Task: estimate the rev-vdW-DF2 on r2SCAN+rVV10 geometries result for the reaction Si-N + HBr → Si-Br + H-N of one molecule with one Si-N bond in amorphous SiOCN with 11 at.% H (Si40O40N18C10H14 model) (one representative bond, length 1.73 Å, reacting Si center with 3 O and 1 N neighbors, departing N with 3 Si at 115° and 122° relative to the bond) (remark: barely checked against measurements; the glass is a bond-switching model; probably about 0.2 eV too low, to judge by coupled cluster on molecules; the highest of 2 saddles).
Answer: E(TS) − E(free molecule) − E(empty glass) 1.85 eV and Ea (from the molecule's lowest state next to the bond) 2.29 eV

Q: What does rev-vdW-DF2//r2SCAN+rVV10 give for the ligand transfer F* + Al(CH3)3 → CH3* + AlF(CH3)2, which hands CH3 to a top Y atom (originally bonded to 3 O and 3 F) on fluorinated bixbyite Y2O3(111) with 3.1 F/nm² (1.94 nm² slab cell) (remark: r2SCAN+rVV10 missed its lab check on barriers; a higher saddle may lie on the way; a lower path may exist; the barrier may be largely the molecule's release from another site; the saddle may be that of another motion)?
A: The ETS − E_separated reactants is 0.51 eV and the Ea,rev (from the adsorbed products) is 2.13 eV.

Q: What does rev-vdW-DF2 on r2SCAN+rVV10 geometries give for the reaction Ga-O + NH3 → Ga-NH2 + H-O of one molecule with one Ga-O bond in a-Ga2O3 (at one Ga–O–Ga bridge of 103° chosen for a low-energy transition state and product, scissile bond 1.79 Å, 4 O around the attacked Ga, 2 Ga around the leaving O) (remark: barely checked against measurements; a learned potential made the glass; other bonds change too; probably about 0.2 eV too low, to judge by coupled cluster on molecules; the search is unsure in glasses with a metal; the attacked bond doesn't fully break; includes a lasting rearrangement of the glass)?
A: The E(TS) − E(free molecule) − E(empty glass) is -0.14 eV.

Q: What does r2SCAN+rVV10 give for the reaction Zr-O + H2 → Zr-H + H-O of one molecule with one Zr-O bond in a-Zr2Al2O7 (breaking one 2.23 Å bond, chosen for its low saddle-point energy, between an attacked Zr with 7 O ligands and a leaving O linking 3 Zr at 87° and 146° to the bond) (remark: barely checked against measurements; a learned potential made the glass; other bonds change too; probably about 0.2 eV too low, to judge by coupled cluster on molecules; the search is unsure in glasses with a metal)?
A: The E(TS) − E(free molecule) − E(empty glass) is 1.02 eV and the Ea (from the molecule's lowest state next to the bond) is 0.39 eV.

Task: estimate the PBE0-D3(BJ) on r2SCAN+rVV10 geometries result for the reaction Al-O + H2 → Al-H + H-O of one molecule with one Al-O bond in a-Al3O3N (at one 1.78 Å bond picked for a low product, with the attacked Al bonded to 4 O and 1 N, and the leaving O to 3 Al at angles of 131° and 134° to the bond) (remark: barely checked against measurements; a learned potential made the glass; other bonds change too; probably about 0.2 eV too low, to judge by coupled cluster on molecules; the search is unsure in glasses with a metal; the attacked bond doesn't fully break).
Answer: E(TS) − E(free molecule) − E(empty glass) 1.44 eV and Ea (from the molecule's lowest state next to the bond) 0.84 eV

Task: estimate the r2SCAN on r2SCAN+rVV10 geometries result for the reaction Si-OH + H2S → Si-SH + H2O of one molecule with one Si-OH bond in amorphous SiO2 with one OH group to six Si (modelled as Si36O75H6) (at one 1.61 Å bond picked as typical, with the attacked Si bonded to 4 O, and the leaving O to 1 H and 1 Si at an angle of 120° to the bond) (remark: barely checked against measurements; the glass is a bond-switching model; probably about 0.2 eV too low, to judge by coupled cluster on molecules).
Answer: E(TS) − E(free molecule) − E(empty glass) 1.86 eV and Ea (from the molecule's lowest state next to the bond) 2.04 eV

Q: What does r2SCAN on r2SCAN+rVV10 geometries give for the reaction Sn-O + H2 → Sn-H + H-O of one molecule with one Sn-O bond in amorphous SnO2 (at one 2.05 Å bond picked for a low transition state, with the attacked Sn bonded to 5 O, and the leaving O to 3 Sn at angles of 102° and 131° to the bond) (remark: barely checked against measurements; a learned potential made the glass; other bonds change too; probably about 0.2 eV too low, to judge by coupled cluster on molecules; the search is unsure in glasses with a metal; reducing the cations instead may be far more favourable; the H passes by way of another atom; the attacked bond doesn't fully break)?
A: The E(TS) − E(free molecule) − E(empty glass) is 0.60 eV and the Ea (from the molecule's lowest state next to the bond) is 0.14 eV.

Task: estimate the r2SCAN on r2SCAN+rVV10 geometries result for the reaction In-O + H2 → In-H + H-O of one molecule with one In-O bond in a-InGaZnO4 (at one 2.2 Å bond chosen for a low-lying TS, where the attacked In has 5 O neighbors and the leaving O has 2 Zn and 2 In, at 103°, 104° and 105° to the bond) (remark: barely checked against measurements; a learned potential made the glass; other bonds change too; probably about 0.2 eV too low, to judge by coupled cluster on molecules; the search is unsure in glasses with a metal; reducing the cations instead may be far more favourable; includes a lasting rearrangement of the glass).
Answer: E(TS) − E(free molecule) − E(empty glass) 1.10 eV

Task: estimate the r2SCAN+rVV10 result for the reaction Si-H + HCl → Si-Cl + H2 of one molecule with one Si-H bond in Si52N56H16 model of Si-rich a-SiN:H with 13% hydrogen content (mean from a sample of 3 typical bonds) (remark: barely checked against measurements; the glass is a bond-switching model; probably about 0.2 eV too low, to judge by coupled cluster on molecules; many such bonds gave no path; at some sites a higher saddle may lie on the way).
Answer: E(TS) − E(free molecule) − E(empty glass) 1.37 eV and Ea (from the molecule's lowest state next to the bond) 1.40 eV

Q: What does r2SCAN+rVV10 give for the reaction Sn-O + H2 → Sn-H + H-O of one molecule with one Sn-O bond in a-ZnSnO3 (one typical bond, r(Sn–O) = 2 Å, CN(attacked Sn) = 5 O, CN(leaving O) = 2 Sn + 1 Zn, θ at O = 126°, 132° relative to the bond) (remark: barely checked against measurements; a learned potential made the glass; probably about 0.2 eV too low, to judge by coupled cluster on molecules; the search is unsure in glasses with a metal; reducing the cations instead may be far more favourable; the attacked bond doesn't fully break)?
A: The E(TS) − E(free molecule) − E(empty glass) is 1.49 eV and the Ea (from the molecule's lowest state next to the bond) is 1.13 eV.

Task: estimate the r2SCAN+rVV10 result for the reaction Se-Se + CH3OH → Se-OCH3 + H-Se of one molecule with one Se-Se bond in a-GeSe2 (representative 2.35 Å Se–Se bond, attacked Se with 1 Se + 1 Ge neighbours, leaving Se with 1 Se + 1 Ge at 97° to the bond) (remark: barely checked against measurements; a learned potential made the glass; probably about 0.2 eV too low, to judge by coupled cluster on molecules; includes a lasting rearrangement of the glass).
Answer: E(TS) − E(free molecule) − E(empty glass) 2.08 eV

Q: What does PBE0-D3(BJ) on r2SCAN+rVV10 geometries give for the reaction Si-O + HCl → Si-Cl + H-O of one molecule with one Si-O bond in a-Si4O5N2 (for one representative 1.64 Å Si–O bond, attacked Si coordinated by 3 O and 1 N, leaving O by 2 Si, Si–O–Si angle 117°) (remark: barely checked against measurements; a learned potential made the glass; probably about 0.2 eV too low, to judge by coupled cluster on molecules)?
A: The E(TS) − E(free molecule) − E(empty glass) is 1.78 eV and the Ea (from the molecule's lowest state next to the bond) is 0.91 eV.

Q: What does r2SCAN+rVV10 give for the reaction SiH2(g) + H* → SiH3* (insertion in a surface bond) at a surface N atom on InN(000-1) surface with hydrogen adatoms (75% H coverage of the top-layer atoms, lateral cell area 1.30 nm²) (remark: not checked against measurements; a higher saddle may lie on the way; a lower path may exist; a structure isn't fully relaxed)?
A: The ETS − E(separated reactants) is -0.15 eV.

Task: estimate the rev-vdW-DF2//r2SCAN+rVV10 result for the etch step Cl(g) → Cl (on its neighbour Si), with none of the surface's bonds parted (the first reaction of Cl• near the Si-Si back bond of (*Si)2(*SiCl)SiCl; doped with As; As in place of a subsurface Si, two bonds from the site) on mono-Cl-terminated Si(100)-(2×1) (one Cl bonded to each dimer atom) (1.18 nm² slab cell) (remark: r2SCAN+rVV10 missed its lab check on barriers; a lower path may exist; another bond may react more easily; semilocal DFT tends to lower or remove radicals' barriers; the etchant has already bound at the start; the saddle may be that of another motion; without the halogen atom's spin-orbit coupling).
Answer: ETS − E_separated reactants -2.67 eV

Task: estimate the PBE0-D3(BJ) on r2SCAN+rVV10 geometries result for the reaction C=C + HBr → C(Br)-CH of one molecule with one C=C bond in amorphous hydrogenated carbon (a-C:H) containing 36 at.% hydrogen (C96H54 model) (lowest-lying among such bonds considered) (remark: barely checked against measurements; the glass is a bond-switching model; probably about 0.2 eV too low, to judge by coupled cluster on molecules).
Answer: E(TS) − E(free molecule) − E(empty glass) 0.42 eV

Q: What does HSE06-D3(BJ)//r2SCAN+rVV10 with a CCSD(T) cluster correction give for the etch step (*O)3SiF + HF(g) + H2O(g) → (*O)2SiF2 + *OH + H2O(g) (HF breaking the Si-O back bond, with H2O as the proton's relay) on α-cristobalite SiO2(101) surface with 4.9 NH2 groups per nm² (A_cell = 1.63 nm²) (remark: r2SCAN+rVV10 missed its lab check on barriers; the surface is metastable, as it has a lower form)?
A: The energy of the transition state with respect to the infinitely separated reactants is 0.35 eV and the reverse barrier height measured from the adsorbed product state is 0.62 eV.

Q: What does r2SCAN on r2SCAN+rVV10 geometries give for the reaction Ge-S + HCl → Ge-Cl + H-S of one molecule with one Ge-S bond in a-GeS2 (single typical site: bond length 2.22 Å, Ge under attack with 4 S neighbors, departing S with 2 Ge neighbors and a bond angle of 106°) (remark: barely checked against measurements; a learned potential made the glass; probably about 0.2 eV too low, to judge by coupled cluster on molecules)?
A: The E(TS) − E(free molecule) − E(empty glass) is 1.13 eV and the Ea (from the molecule's lowest state next to the bond) is 1.23 eV.

Q: What does HSE06-D3(BJ)//r2SCAN+rVV10 give for the etch step (*N)2SiF2 + HF(g) + H2O(g) → (*N)SiF3 + *NH + H2O(g) (HF breaking the Si-N back bond, with H2O as the proton's relay; once the site has reacted with 1 HF) on amorphous Si3N4 substrate covered with NH2 at 4.3 per nm² and NH at 4.3 per nm² (Si center, neighbors before reaction F (1.59 Å), F (1.60 Å), N (1.71 Å) and N (1.73 Å), scission of the 1.71 Å bond, 1.16 nm² cell) (remark: r2SCAN+rVV10 missed its lab check on barriers; its edge-sharing tetrahedra may be unusually reactive; one patch of a glass that a learned potential made; one site of one small amorphous model; the surface is metastable, as it has a lower form)?
A: The energy of the transition state with respect to the infinitely separated reactants is 0.27 eV and the reverse barrier height measured from the adsorbed product state is 1.50 eV.

Task: estimate the rev-vdW-DF2 on r2SCAN+rVV10 geometries result for the reaction Si-H + HBr → Si-Br + H2 of one molecule with one Si-H bond in hydrogenated amorphous SiCN with 21 atomic percent hydrogen (simulated as Si46N32C26H28) (at one 1.49 Å Si–H bond picked for a low product, with the attacked Si bonded to 1 H, 2 N and 1 C, and the leaving H to 1 Si) (remark: barely checked against measurements; the glass is a bond-switching model; this glass's gap and easiest reactions may be those of defects; probably about 0.2 eV too low, to judge by coupled cluster on molecules).
Answer: E(TS) − E(free molecule) − E(empty glass) 1.08 eV and Ea (from the molecule's lowest state next to the bond) 1.13 eV

Q: What does rev-vdW-DF2 on r2SCAN+rVV10 geometries give for the reaction Si-O + HCl → Si-Cl + H-O of one molecule with one Si-O bond in BSG oxide with a 4:15 B-to-Si atomic ratio (simulation cell Si30B8O72) (single typical site: bond length 1.61 Å, Si under attack with 4 O neighbors, departing O with 2 Si neighbors and a bond angle of 144°) (remark: barely checked against measurements; the glass is a bond-switching model; probably about 0.2 eV too low, to judge by coupled cluster on molecules)?
A: The E(TS) − E(free molecule) − E(empty glass) is 1.44 eV and the Ea (from the molecule's lowest state next to the bond) is 1.83 eV.

Q: What does r2SCAN+rVV10 give for the etch step (*Ge)2(*GeCl)SiCl + Cl(g) → (*Ge)(*GeCl)SiCl2 + *Ge• (Cl• breaking the Si-Ge back bond, from the Si side) on Si0.5Ge0.5(100)-(2×1), with one Cl on each dimer atom (at a site where one Si atom starts bonded to Cl at 2.04, Ge at 2.38, Ge at 2.39, Ge at 2.46 Å, 1.22 nm² cell) (remark: this method missed its lab check on barriers; one random arrangement of the alloy; semilocal DFT tends to lower or remove radicals' barriers; the saddle may be that of another motion; without the halogen atom's spin-orbit coupling)?
A: The ETS − E_separated reactants is -0.29 eV.

Task: estimate the r2SCAN+rVV10 result for the reaction Si-CH3 + H2S → Si-SH + CH4 of one molecule with one Si-CH3 bond in non-crystalline SiC hydrogenated to 42 at.% H (cell formula Si40C44H60) (at one 1.85 Å bond chosen for a low-lying TS, where the attacked Si has 4 C neighbors and the leaving C has 3 H and 1 Si, at 105°, 111° and 116° to the bond) (remark: barely checked against measurements; the glass is a bond-switching model; probably about 0.2 eV too low, to judge by coupled cluster on molecules).
Answer: E(TS) − E(free molecule) − E(empty glass) 1.91 eV and Ea (from the molecule's lowest state next to the bond) 1.83 eV